Measurements on Fe2O3 (R-3c) find a saturation moment per atom of 0.002 μB (α (hematite), in a saturating field, along perpendicular to [111], weak ferromagnetic moment of canted antiferromagnet). Calculations on iron(III) oxide in R-3c, no. 167 with PBEsol (remark: doubtful: the run may have ended in a false, metastable or unconverged electronic or spin state) yield a total magnetic moment per atom of 0.40 Bohr magnetons per atom.